Calculations on Ta2Si (I4/mcm) with PBEsol + non-self-consistent spin-orbit coupling on rescaled r²SCAN geometries (remark: not checked against measurements) yield a bulk ballistic conductance per area at 300 K (along [1-1-1]) of 0.295 ×10¹⁵ S/m².
With optB88-vdW//rev-vdW-DF2, we obtain for Co(tmeda) adsorbed on Al/Co-terminated CoAl(110) precovered with 5.5 AlCl per nm² (0.91 nm² cell, tmeda: tetramethylethylenediamine) (remark: the same calculation in rev-vdW-DF2 missed its lab check on clean surfaces; an adsorbed state may be short-lived) a formation energy (against Co(s), CH4(g), NH3(g) and H2(g)) of 4.83 eV.
With HSE06 on r²SCAN geometries, we obtain for an H atom (neighbours Zn at 1.67 Å (which has 3 O), Zn at 1.70 Å (4 O); nearest O at 2.59 and 2.60 Å) at an O vacancy holding one H (charge -1; as H on metal; the missing O was bonded to 4 Zn; nearest metals Zn at 1.7 Å, Zn at 1.8 Å, Zn at 1.9 Å, Zn at 2.1 Å and Zn at 3.2 Å) in amorphous In-Zn mixed oxide with a molar In-to-Zn ratio of 1:5 (remark: such values missed their lab check, which had only other elements; a learned potential made the glass; it may ionize in a larger cell; metals trap two of the electrons, and in HSE06 such forms are almost never as stable as charge +1) a quadrupole coupling C_Q of ²H of 0.085 MHz and a field-gradient asymmetry η of 0.05.
With r²SCAN+rVV10, we obtain for the reaction AsH3(g) + H* → AsH2* + H2(g) (exchange with a surface group; the two bonds swap partners) at a surface Sn atom next to Ge on hydrogen-passivated germanium (001) surface with 2×1 periodicity (2.56 nm² cell) a length of the new As-Sn bond in the product of 2.63 Å.
With r²SCAN on HSE06 geometries, we obtain for the Rh_i defect in m-HfO2 (charge 0, spin 1/2, about C1 symmetry, nucleus: O with 3 Hf at 2.07 to 2.15 Å and 1 Rh at 2.30 Å, 2.3 Å from the atom with the most spin) (remark: this charge is never the stable one; in a test radical the isotropic part was over 25% off the all-electron value) an isotropic ¹⁷O hyperfine coupling a of -46.7 MHz and an axial ¹⁷O hyperfine coupling b (A∥ = a + 2b) of -11.8 MHz.
Calculations on a C atom (in C10H29N5Ta; bonded to 2 H and N, and to Si of the surface) of reacted Ta(NMe2)5 (split into C8H23N4Ta (on N and Si), H (on N) and C2H6N (on Si)) on pristine (0001) facet of β-phase Si3N4 (coverage 0.67 per nm²) with PBEsol ΔSCF on r²SCAN+rVV10 geometries (remark: not checked against measurements; the surface is metastable, as it has a lower form; other products may be lower) yield a core-level C 1s binding-energy shift (relative to C bonded to 3 H and N in gaseous Ta(NMe2)5) of -0.30 eV.
With optB88-vdW on rev-vdW-DF2 geometries, we obtain for an ordered monolayer of the thiol C6H6S (R-SH → RS* + H*, R = phenyl, H* on a surface anion) on clean alpha-Al2O3 (1-102) (remark: this kind of calculation missed its lab check) a packing density with the lowest energy per molecule (out of 2.74 and 4.11) of 2.74 molecules/nm².
Calculations on an In atom (bonded to 6 O; to 5 O without the defect; 3.57 Å from the defect) at interstitial H (charge -1; as H on metal; nearest metals In at 1.9 Å, In at 2.0 Å, Zn at 2.3 Å, Zn at 2.8 Å and In at 3.2 Å) in amorphous In-Ga-Zn-O (In:Ga:Zn = 3:1:2) with DFT (r2SCAN) (remark: such values missed their lab check, which had only other elements; a learned potential made the glass; usually not the lowest form at this charge) yield a quadrupole coupling C_Q of ¹¹⁵In of -358 MHz and a field-gradient asymmetry η of 0.69.
Calculations on one H2 molecule in non-crystalline Sc2O3 (at one cell's bottleneck, in a ring of 4 Sc and 4 O atoms, centred 1.6 Å from the nearest atom of the undisturbed glass, closest contact H to O 1.69 Å) with transition-state theory on r²SCAN+rVV10 (remark: not checked against measurements; a learned potential made the glass; for the intact gas, which may also react with the glass; the top is approximate, as no saddle converged; uncertain by an order of magnitude or more; a real film may be far more permeable) yield a log10 of the permeability in mol/(m s Pa) (that cell's, dilute gas, 25 °C) of -41.1, a log10 of the permeability in mol/(m s Pa) (that cell's, dilute gas, 200 °C) of -31.0 and a log10 of the permeability in mol/(m s Pa) (that cell's, dilute gas, 400 °C) of -25.9.
With HSE06 on r²SCAN geometries, we obtain for an O atom (bonded to 2 Ga and 1 Zn; to 1 Ga and 2 Zn without the defect; 2.79 Å from the defect) at interstitial H (charge -1; as H on metal; nearest metals Ga at 1.5 Å, Ga at 2.6 Å, Zn at 2.9 Å, Zn at 3.0 Å and Ga at 3.1 Å) in amorphous Ga-Zn mixed oxide with a molar Ga-to-Zn ratio of 1:2 (remark: such values missed their lab check; a learned potential made the glass; usually not the lowest form at this charge; includes a lasting rearrangement of the glass) a quadrupole coupling C_Q of ¹⁷O of 5.17 MHz.
With DFT (r2SCAN), we obtain for Li substituting for Ga at an a-type threading edge dislocation (TED) in GaN (P6_3mc, hexagonal) (Burgers vector 1/3⟨11-20⟩, line along [0001], glide plane (1-100), core structure: 8 ring, one defect per 10.4 Å of line) a distance from Li to its nearest atom (in the bulk, charge -2) of 2.04 Å and a Löwdin charge of Li (in the bulk, charge -2) of 0.78 e.
Calculations on F-adsorbed Ru(10-10) (θ = 1.1 F/nm², initially adsorbate-free surface) (0.92 nm² cell) with r²SCAN+rVV10 (remark: r2SCAN+rVV10's magnetism here may be an artefact; this method missed its lab check on level shifts) yield a work function of 5.16 eV and a change in work function from the unmodified surface of 0.30 eV.
Calculations on the reaction (Cp)* → CHCHCHCHCH* on Al-terminated NiAl(100) with rev-vdW-DF2 yield a C-C distance in the transition state (breaking bond) of 2.47 Å, a magnitude of the transition state's imaginary frequency (rigid slab) of 424 cm-1, a net Bader charge on the adsorbate in the transition state of -2.27 e and a zero-point correction to the forward barrier of -0.09 eV.
With DFT (r2SCAN), we obtain for P_In point defect near the interface of a coherent In0.5Ga0.5As epilayer on InP(001) (3.8 Å into the InP from interface 1, at a site bonded to 4 P, Fermi level at the VBM of In0.5Ga0.5As, against black P and tetragonal In) (remark: one site in one model; not checked against measurements) a formation energy (charge +2) of 2.21 eV, a formation energy (charge +1) of 2.41 eV, a formation energy (charge 0) of 2.76 eV and a formation energy (charge -1) of 3.73 eV.
With DD-PBE0 on HSE06 geometries, we obtain for the Mg_B–C_B pair in c-BN (charge -1, spin 1/2, about C1 symmetry, nucleus: B with 4 N at 1.54 to 1.57 Å, 2.31 Å from the atom with the most spin) (remark: this charge is never the stable one) an isotropic ¹¹B hyperfine coupling a of 14.6 MHz, an axial ¹¹B hyperfine coupling b (A∥ = a + 2b) of 1.27 MHz, a quadrupole coupling eQVzz/h of ¹¹B of 0.28 MHz and a net spin on the atom (in its Voronoi cell) of 0.021 electrons.
With PBE0-D3(BJ)/SMD//B3LYP-D4 with no outer waters, we obtain for the aqueous conversion of [Te(HO2)2(OH)2(H2O)] (distorted square pyramidal, singlet, ligand bound by 2 O, protonated at O ×2) to [Te(HO2)2(OH)2] (seesaw, singlet, ligand bound by 2 O, protonated at O ×2) (balanced by liquid water; ligand, in any protonation state: peroxide) (remark: not checked against measurements) a standard Gibbs energy change at 25 °C of -5.5 kJ/mol.
Calculations on interstitial Mo in IrO2 (P42/mnm) with RPBE on r²SCAN geometries (remark: not checked against measurements) yield a solution energy (against bulk Mo) of 2.50 eV.
Calculations on the sublimation Ag2(thd)2(PEt3)2(s) → Ag2(thd)2(PEt3)2(g) (molecular crystal, space group P-1, 2 formula units per primitive cell) with r²SCAN+rVV10//rev-vdW-DF2 (remark: the same calculation in rev-vdW-DF2 missed its lab check on differences between like compounds) yield a sublimation enthalpy at 298 K of 203.0 kJ/mol.
With DFT (r2SCAN), we obtain for Li-Nb codoped zincblende GaN with 4.17% and 4.17% of the cations replaced, respectively (stress-free, one quasi-random Ga44Li2Nb2N48 cell) (remark: not checked against measurements) an energy relative to the wurtzite phase of 45.8 meV per formula unit.
Calculations on a surface Zn atom (bonded to 3 O, and to O of the adsorbate; 1.3 Å below the adsorbate-free surface's top heavy atom) beside the adsorbed product of the step O-ZnEt* + H2O2 → O-Zn(OEt)* + H2O (earlier: ZnEt2 binds at O-H and loses Et as C2H6) on hydroxylated wurtzite ZnO(0001), with 5.6 bridging OH per nm² (coverage 0.92 per nm²) with HSE06 ΔSCF on r²SCAN+rVV10 geometries (remark: its lab check passed, but had no case like this; the slab has an unscreened polarization field; the slab's own field lowers the top's lines by roughly 0.2 eV against the substrate's; its calibration, in a metal, may not carry over; the product may have lower forms) yield a core-level Zn 2p3/2 binding energy (from the vacuum level of the adsorbate-free surface, calibrated to one measured line) of 1024.32 eV.
Calculations on gaseous Mo(PMe3)⁻ (sextet, in loosely held pieces, anion of: (trimethylphosphine)molybdenum) with ωB97X-D3(BJ) yield a zero-point energy of 3.095 eV.
Calculations on the band of the bend of SiH bonded to three Si (2 modes per cell) at the reacting site before the step Si-H* + SiPh(OMe)3 → Si-SiPh(OMe)2* + MeOH on Si(100)-(2×1), with one H on each dimer atom (1.2 nm² cell) with DFT-PBEsol yield a harmonic wavenumber (intensity-weighted mean) of 583 cm-1.
With DFT-PBEsol, we obtain for AlAs (F-43m, cubic) (in biaxial tension in (111), equal strains in the plane, free along its normal) a mean in-plane true stress (at 0.8% biaxial strain) of 1.24 GPa, a mean in-plane true stress (at 2% biaxial strain) of 2.96 GPa, a mean in-plane true stress (at 4% biaxial strain) of 5.52 GPa, a mean in-plane true stress (at 6% biaxial strain) of 7.70 GPa, a mean in-plane true stress (at 8% biaxial strain) of 9.47 GPa and a mean in-plane true stress (at 10% biaxial strain) of 10.9 GPa.
Calculations on N on O's site next to Y on Ge's site in α-quartz GeO2 (P3121) (charge +1, spin 1/2, about C1 symmetry, nucleus: N with 1 O at 1.33 Å, 1 Ge at 1.89 Å and 1 Y at 2.37 Å, part of the defect and with the most spin) with DD-PBE0 on HSE06 geometries (remark: a lower, rearranged state exists; the sign means little, as η is near 1) yield a quadrupole coupling eQVzz/h of ¹⁴N of -4.58 MHz.